Computed values

crystal, space group, case, functional, result
ordered Ga₀.₂Sc₀.₈N, "R-3m, #166", -, PBE, computed band gap 0.4 eV
TiPtSi, Pnma, -1% biaxial strain in the (010) plane, PBEsol, lowest optical phonon at the zone centre (negative if imaginary) 78.22 cm⁻¹
PbRbI₂Br, "P4/mmm, #123", at p = 4 GPa, PBEsol, lattice constant a 5.957 Å; lattice constant c 5.544 Å; density 5.287 g/cm³; mean distance to the nearest neighbour 3.114 Å; shortest distance from Rb to its first shell of neighbours 4.069 Å; longest distance from Rb to its first shell of neighbours 4.212 Å
W₃Ta₂CN₄, "Amm2, #38", uniaxially strained by +0.5% along [001], r2SCAN, density of states within about 0.2 eV of the Fermi level 0.323 states/eV per atom